First-principles data

In2Ga4NP4As (P1) | WC (remark: doubtful: it includes the strain energy of another functional's geometry) | mixing enthalpy with respect to R3 In6NP4As and R3 Ga6NP4As -4.883 meV atom⁻¹